amorphous InGaZnO4 quenched at 3 K/ps, In atom (bonded to 5 O; 3.40 Å from the defect) at interstitial H (charge -1; as H on metal; nearest metals Zn at 1.6 Å, Ga at 2.0 Å, Zn at 2.2 Å, Zn at 2.8 Å and Ga at 2.9 Å) by r2SCAN (remark: such values missed their lab check, which had only other elements; a learned potential made the glass; usually not the lowest form at this charge) -> ¹¹⁵In nuclear quadrupole coupling constant (C_Q) -269 MHz, electric-field-gradient (EFG) asymmetry η 0.82